Computed values

HSE predicts that the double perovskite Sr2YSbO6(001) surface (O-terminated, with 2 Sr beneath, from the bulk band edges) has an electron affinity of -0.4 eV.

r2SCAN+rVV10 gives the MnInAlSe4(001) surface in I-4, No. 82 (terminated by a half-occupied layer of Al, with 2 Se beneath, from the bulk band edges) an electron affinity of 5.1 eV.

r2SCAN+U predicts that the (10-1) surface of La2MnVO6 in P21/c (ending in O over O and O, from the bulk band edges) has an electron affinity of 3.4 eV.

HSE gives the Nb2Te3O11(010) surface in P2_12_12, No. 18 (O-terminated, with Te beneath, from the bulk band edges) an electron affinity of 4.3 eV.

HSE predicts that the AgSbSO2F6(10-1) surface in P2_1/c, No. 14 (terminated by 4 F, with F beneath, from the bulk band edges) has an electron affinity of 4.3 eV.

HSE gives the InO(001) surface in I4/mmm, No. 139 (In-terminated, with 2 O beneath, from the bulk band edges) an electron affinity of 4.0 eV.

HSE gives the (110) surface of Cu2InAlSe4 in I-4 (ending in CuInSe2 over Se, from the bulk band edges) an electron affinity of 4.3 eV.

HSE predicts that the perovskite SrSnO3(010) surface in Pnma, No. 62 (SrO-terminated, with O beneath, from the bulk band edges) has an electron affinity of 1.6 eV.

r2SCAN+rVV10 gives the BaSn2O2(OH)2(10-1) surface in P2_1/m, No. 11 (terminated by H (out of OH), with O (out of OH) and H beneath, from the bulk band edges) an electron affinity of 2.0 eV.

HSE predicts that the C4H14Br4N2Pb(001) surface in P-1, No. 2 (terminated by a half-occupied layer of Pb, with 2 Br, 2 H, 2 H and 2 N beneath, from the bulk band edges) has an electron affinity of 2.2 eV.

HSE gives the NdHO(111) surface in P4/nmm, No. 129 (Nd-terminated, with Nd2H4O4 beneath, from the bulk band edges) (remark: 4f levels left out) an electron affinity of 1.4 eV.

HSE gives the (100) surface of Sr2HfGeO6 in P4/mmm (ending in Sr2O2 over HfGeO4, from the bulk band edges) an electron affinity of 1.1 eV.

HSE gives the LiBa3Ru2O9(001) surface in Cmcm, No. 63 (BaO3-terminated, with Ru beneath, from the bulk band edges) an electron affinity of 4.7 eV.

r²SCAN predicts that the MgRu2O6(110) surface in P4_2/mnm, No. 136 (terminated by 2 O, with O beneath, from the bulk band edges) has an electron affinity of 6.4 eV.

r²SCAN gives the Sc6IrO12(10-11) surface in R-3, No. 148 (terminated by 2 O, with Sc beneath, from the bulk band edges) an electron affinity of 5.6 eV.

r²SCAN gives the LuCu2O4(101) surface in I4_1/a, No. 88 (O-terminated, with LuO beneath, from the bulk band edges) an electron affinity of 4.8 eV.

r²SCAN gives the ordered BeGeAs0.5P1.5(11-1) surface in C2, No. 5 (GeP-terminated, with BeP beneath, from the bulk band edges) an electron affinity of 4.5 eV.

HSE predicts that the K2Na2IrO4(001) surface in P2_1/c, No. 14 (terminated by a half-occupied layer of K, with O, Na2O, KIrO, O, O, KIrO, Na2O, O and 2 K beneath, from the bulk band edges) has an electron affinity of 0.8 eV.

HSE gives the Gd3CI3(10-1) surface in P2_1/m, No. 11 (terminated by 2 I, with Gd beneath, from the bulk band edges) an electron affinity of 3.3 eV.

r2SCAN+rVV10 predicts that the (110) surface of K2AgBi in Cmcm (ending in K over Bi, from the bulk band edges) has an electron affinity of 1.5 eV.

r²SCAN gives the (100) surface of LaCuMgS3 in P21/m (ending in S over Mg, from the bulk band edges) an electron affinity of 4.4 eV.

HSE predicts that the Zr2Pt2GaBi(101) surface in I-42d, No. 122 (Pt-terminated, with ZrBi beneath, from the bulk band edges) has an electron affinity of 3.2 eV.

HSE predicts that the ordered GaAs0.25P0.75(100) surface in P-43m, No. 215 (terminated by a half-occupied layer of Ga, with AsP beneath, from the bulk band edges) has an electron affinity of 3.2 eV.

HSE gives the wurtzite-stannite Cu2ZnSnS4(110) surface (S-terminated, with Zn beneath, from the bulk band edges) an electron affinity of 4.3 eV.